| Compound | Space group | Case | Method | Calculated band gap [eV] |
|---|---|---|---|---|
| Pb2PF | R-3m | (11-20) surface, 8.3 Å film | DFT-PBE | 0.42 |
| In3P2Sb | I-4m2 | - | HSE06+D3(BJ) | 0.77 |